Calculated properties

compound, space group, method, effective electron mass at 5° to the ab-plane normal [m_0], electron effective mass along a direction 5° from [100] [m_0], effective mass of electrons along the crystallographic b axis [m_0]
Li2ZnSnS4, Pc, r2SCAN, 0.41, 0.43, 0.66